Calculated properties

Task: estimate the PW91 result for CeNi₂Si₂ (I4/mmm) (on the lattice of CeNi2As2).
Answer: electronic DOS in a window of about ±0.2 eV centered on the Fermi energy 1.585 states/eV per atom

Task: estimate the PBE result for BaSrRu2O6 (Amm2) (-0.5% biaxial strain in the (010) plane).
Answer: electronic DOS in a window of about ±0.2 eV centered on the Fermi energy 0.646 states/eV per atom, total energy per atom referenced to zero strain 0.673 meV/atom and average in-plane normal stress (+ tensile, − compressive) -1.736 GPa

Q: What does PBEsol give for CoNiSi₄ (R3̄m) (-2% biaxial strain in the (0001) plane)?
A: The electronic DOS in a window of about ±0.2 eV centered on the Fermi energy is 0.175 states/eV per atom, the total energy per atom referenced to zero strain is 12.83 meV/atom and the average in-plane normal stress (+ tensile, − compressive) is -8.144 GPa.

Task: estimate the WC result for BiRuO3 (R3c) (+1.5% uniaxial strain along [0001]).
Answer: electronic DOS in a window of about ±0.2 eV centered on the Fermi energy 0.720 states/eV per atom

Task: estimate the PBEsol result for TiW (R3̄m).
Answer: electronic DOS in a window of about ±0.2 eV centered on the Fermi energy 1.456 states/eV per atom, mean Fermi velocity ⟨v_F⟩ 3.863 10⁵ m/s and ΔE relative to R3 213.3 meV/atom

Q: What does PW91 give for β-PtAl?
A: The electronic DOS in a window of about ±0.2 eV centered on the Fermi energy is 0.332 states/eV per atom and the mean Fermi velocity ⟨v_F⟩ is 10.20 10⁵ m/s.

Task: estimate the PBE result for TiW₂Ta₂ (Cm) (-2.4% uniaxial strain along [001]).
Answer: electronic DOS in a window of about ±0.2 eV centered on the Fermi energy 1.104 states/eV per atom, total energy per atom referenced to zero strain 6.861 meV/atom and σ_uniaxial (tensile > 0) -5.416 GPa

Task: estimate the r2SCAN result for HfTi₂NbN₄ (P2/m) (+2.25% shear strain between [100] and [010]).
Answer: electronic DOS in a window of about ±0.2 eV centered on the Fermi energy 0.423 states/eV per atom